Computed values

Calculations on LaIn2Sn (P4/mmm) with r2SCAN meta-GGA yield a DOS(E_F) (with SOC) of 0.50 per eV per atom.